{"formula": "SrCuPt", "sg": "Imma, orthorhombic", "xc": "SevenNet-0 (machine-learned potential)", "Voigt–Reuss–Hill shear modulus [GPa]": 29.93, "Young's modulus (Voigt–Reuss–Hill average) [GPa]": 81.22}
{"formula": "LaPb2TaO6", "sg": "C2/m, monoclinic", "case": "+1.2% biaxial strain in the (001) plane", "xc": "r²SCAN", "harmonic average of the effective mass of holes over crystal directions [m_e]": 0.861, "elastic strain energy [meV per atom]": 1.908, "average in-plane stress (tensile positive) [GPa]": 1.659}
{"formula": "CsGdMo2O8", "sg": "Pccm, orthorhombic", "xc": "PBE+U", "highest spin magnetic moment among all atomic sites [μB]": 6.840}
{"formula": "BaGdGa", "sg": "Pnma, orthorhombic", "xc": "PBE+U", "total magnetic moment per atom [μB per atom]": 0.0}
{"formula": "K2Mn3PdO6", "sg": "R-3m, rhombohedral", "xc": "PBE+U", "total magnetic moment per atom [μB per atom]": 0.8}
{"formula": "Au3AgIn", "sg": "P3m1", "case": "-2% biaxial strain in the (0001) plane", "xc": "LDA", "electronic density of states near the Fermi level (within about 0.2 eV) [states/eV per atom]": 0.331, "average in-plane stress (tensile positive) [GPa]": -2.974}
{"formula": "InGaAl5As7", "sg": "Cm, monoclinic", "case": "-1% uniaxial strain along [010]", "xc": "vdW-DF-C09", "electron effective mass m* [m_e]": 0.08}
{"formula": "Si3Ge13", "sg": "P3m1", "xc": "PET-OMat-S (machine-learned potential)", "remark": "without LO-TO splitting", "ω_max(Γ) [cm⁻¹]": 378}
{"formula": "Pb3AsPO8", "sg": "R3m", "xc": "rev-vdW-DF2", "ΔE_f [eV per atom]": -1.7}
{"formula": "NbW2Mo2", "sg": "Fmm2", "case": "+0.75% biaxial strain in the (001) plane", "xc": "PBEsol", "unit-cell parameter a [Å]": 3.186, "unit-cell parameter b [Å]": 4.510, "c lattice constant [Å]": 22.26, "volumetric mass density [g/cm3]": 13.55, "average nearest-neighbor distance ⟨d_NN⟩ [Å]": 2.716, "d_min(W–first shell) [Å]": 2.701}
{"formula": "In4GaAlP6", "sg": "Cm, monoclinic", "xc": "PBE", "harmonic average of the effective mass of holes over crystal directions [m_e]": 0.187}
{"formula": "W3MoS8", "sg": "Imm2, orthorhombic", "case": "+2% uniaxial strain along [100]", "xc": "vdW-DF-cx", "harmonic average of the effective mass of holes over crystal directions [m_e]": 0.620}
{"formula": "La2Ru3Pt3B4", "sg": "P6/mmm", "xc": "PBE", "electronic density of states near the Fermi level (within about 0.4 eV) [states/eV per atom]": 0.484}
{"formula": "Pb3Ge3WO12", "sg": "R3, rhombohedral", "case": "+2% biaxial strain in the (0001) plane, other dimensions held", "xc": "PBE", "theoretical lowest direct band-gap energy E_dir [eV]": 3.818}
{"formula": "HfReS2Se2", "sg": "P-6m2, hexagonal", "case": "on the lattice of MoReS2Se2", "xc": "PBE", "electronic density of states near the Fermi level (within about 0.2 eV) [states/eV per atom]": 0.701, "spin polarization around the Fermi energy [%]": 7.16, "highest spin magnetic moment among all atomic sites [μB]": 0.201}
{"formula": "BaSrZrTiO6", "sg": "P4/nmm, tetragonal", "xc": "r²SCAN", "theoretical E_gap [eV]": 2.9}
{"formula": "Mg3HgO4", "sg": "Cmmm, orthorhombic", "case": "-0.75% biaxial strain in the (100) plane", "xc": "PBE", "remark": "doubtful", "low-frequency dielectric constant": 23}
{"formula": "zinc-blende BP", "sg": "F-43m", "case": "+3% uniaxial strain along [111], other dimensions held", "xc": "PBE", "average nearest-neighbor distance ⟨d_NN⟩ [Å]": 1.980, "d_min(B–first shell) [Å]": 1.980, "longest B–X distance (X = first-shell neighbor) [Å]": 2.019}
{"formula": "Pb3SnHf2O9", "sg": "P4/mmm", "xc": "r²SCAN", "theoretical lowest direct band-gap energy E_dir [eV]": 3.007}
{"formula": "ZrTi3O8", "sg": "P2/m, monoclinic", "case": "-3% biaxial strain in the (010) plane, other dimensions held", "xc": "PBEsol", "remark": "without LO-TO splitting", "ω_max(Γ) [cm⁻¹]": 867}
{"formula": "Co2Cu", "sg": "I4/mcm, tetragonal", "xc": "WC", "electronic density of states near the Fermi level (within about 0.2 eV) [states/eV per atom]": 1.099, "spin polarization around the Fermi energy [%]": -69.47, "highest spin magnetic moment among all atomic sites [μB]": 1.671}
{"formula": "K2TaNbO6", "sg": "Fm-3m, cubic", "xc": "HSE06@PBE", "theoretical lowest direct band-gap energy E_dir [eV]": 3.653}
{"formula": "Ru3Co6Cu5", "sg": "P3m1, trigonal", "case": "+0.5% uniaxial strain along [0001]", "xc": "PBEsol", "theoretical E_gap [eV]": 0.0}
{"formula": "PbRuO4", "sg": "Cmmm, orthorhombic", "case": "at 4 GPa", "xc": "MACE-MPA-0 (machine-learned potential)", "mean atomic volume [Å^3/atom]": 13}